compound  symmetry  case  functional  remark  result
Hg4ZnS5  R3m  -  DFT (PBE)  -  length of lattice vector a 4.151 Å; unit cell dimension c 51.20 Å; ρ_calc 6.701 g/cm³; average distance from each atom to its closest neighbor 2.515 Å; shortest nearest-neighbor distance 2.346 Å
Ge3N8Si3  Cc  In atom occupying a Ge lattice site (In_{Ge}) (site 2 of 3), 1 in 6  AM05  doubtful: it includes the strain energy of another functional's geometry  substitution energy 2.99 eV
AsKMg2O3Zn2  Amm2  -  HSE06 hybrid DFT  doubtful: it includes the strain energy of another functional's geometry  energy relative to the composition-weighted average of KZn4AsO3 and KMg4AsO3 in their P-6m2 forms -34.87 meV/atom
HfMoP2  Imm2  (010) surface, 3.4 Å film  DFT (PBE)  -  surface energy σ 1.89 J/m²
LiH  Fm-3m  Ni substituting for Li, 12.5% Ni  AM05  doubtful: the moment doesn't fit the electron count, so bands are partly filled on this k-mesh  M_tot per cell 0.632 Bohr magnetons; largest atomic spin magnetic moment 0.410 Bohr magnetons
AlAu4Ga7  Amm2  neutral Au vacancy (V_{Au}) (next to 2 Al and 6 Ga), 24-atom cell  DFT (PBEsol)  -  average outward displacement of the defect's nearest neighbors -0.193 Å; maximum change in position of a host atom 0.303 Å
zincblende FeN  -  (110) surface, 7.5 Å film  PET-OMat-S (machine-learned potential)  -  surface energy σ 1.36 J/m²
Pt2Se6Sn  P-3m1  As atom occupying a Se lattice site (As_{Se}) (site 2 of 3), 1 in 24  PBE+D3(BJ)  -  length of lattice vector a 3.803 Å; unit cell dimension c 15.33 Å; mean dopant-site bond length (CN = 3) 2.684 Å; per-atom volume change ΔV/V0 -1.405 %